Task: estimate the DFT-LDA result for Zr4Ta4Rh [I4/mmm] (remark: doubtful: it includes the strain energy of another functional's geometry).
Answer: E_mix (ref. Zr₈Rh and Ta₈Rh, both I4/mmm) 165.8 meV/atom